Computed values

Task: estimate the r2SCAN+rVV10 result for the ligand transfer F* + Al(CH3)3 → CH3* + AlF(CH3)2, which hands CH3 to a top Zn atom (originally bonded to 4 F and 1 O) on fluorinated w-ZnO(10-10) (11.9 F/nm²) (1.34 nm² cell) (remark: the saddle may be that of another motion; the surface is metastable, as it has a lower form).
Answer: Bader charge of the reacting Zn atom in the activated complex 1.18 e, Bader charge of the reacting F atom in the activated complex -0.87 e, Bader charge of the reacting Al atom in the activated complex 2.43 e and Bader charge of the reacting C atom in the activated complex -0.57 e